First-principles data

formula	symmetry	theory	result
Ca2MgCu3Ga4	P-4m2	r2SCAN	width of the hyperbolic frequency range 0.00 eV; average interband dielectric loss factor ε″ over the 800–2500 nm band 30
Cu3GeS4	Pmn21	r2SCAN	mean Bader effective charge Q_B of Cu 0.60 e; mean Bader effective charge Q_B of Ge 1.34 e; mean Bader effective charge Q_B of S -0.78 e
KAg5Cl8	P-1	r2SCAN+rVV10	total magnetic moment per atom 0.00 Bohr magnetons per atom
Ag2PbSiS4	I222	r2SCAN shifted to the HSE06 gap	theoretical onset energy in excess of the band gap E_g 0.45 eV; E_onset (direct absorption, α = 10/μm) 3.10 eV; direct contribution to the absorption coefficient at 589 nm 2.6 per μm; η_max of an ideal 0.5 μm thick solar cell (direct transitions only) 19.0 %
CaCu2F6	I4/mmm	r2SCAN	total magnetic moment per atom 0.00 Bohr magnetons per atom
LiU2O6	Pnn2	r2SCAN+U shifted to the HSE06 gap	E_onset (direct absorption, α = 1/μm) 2.98 eV; theoretical onset energy in excess of the band gap E_g 0.03 eV; E_onset (direct absorption, α = 10/μm) 4.37 eV; direct contribution to the absorption coefficient at 589 nm 0.00 per μm; η_max of an ideal 0.5 μm thick solar cell (direct transitions only) 1.7 %
V4Mo	R-3m	r2SCAN	E_form -0.07 eV per atom
Pt2AgSi4	R-3m	r2SCAN	Bader volume averaged over Pt sites 22.9 Å^3; Bader volume averaged over Ag sites 19.7 Å^3; Bader volume averaged over Si sites 13.1 Å^3